Simulation summary

## Sr<sub>5</sub>NpN<sub>5</sub> in C2
r²SCAN results
density of states effective mass for electrons: 2.4 m0
effective density of states for electrons at room temperature: 9.1e+19 cm^-3
ΔE to next CB (same spin): 0.24 eV
m<sub>h</sub>*: 3.8 m0
m<sub>h</sub>* (DOS): 7.1 m0
VB effective density of states at room temperature: 4.7e+20 cm^-3

## Ni<sub>2</sub>MnGe in Cmcm
r²SCAN results
real relative permittivity (n² − k²) at 633 nm: 1.5
imaginary permittivity ε″ at 633 nm: 19

## Li2PbCl4 in I-42d
r2SCAN shifted to the HSE06 gap+SOC results
refractive index perpendicular to the c axis at 589 nm: 1.98
refractive index n<sub>c</sub> at 589 nm: 1.91

## UAs<sub>2</sub>O<sub>6</sub> in C2/m
r2SCAN+rVV10 results
effective mass of holes at an angle of 2° to [10−1]: 1.0 m0
effective mass of holes in the b direction: 1.3 m0
effective hole mass along a direction tilted 21° from the normal to the a–b plane: 3.5 m0